{"compound": "Nb₄Hf", "space_group": "No. 166", "system": "fixed TiNb₄ cell", "method": "HSE06", "remark": "without LO-TO splitting", "top zone-centre optical mode [cm-1]": 201}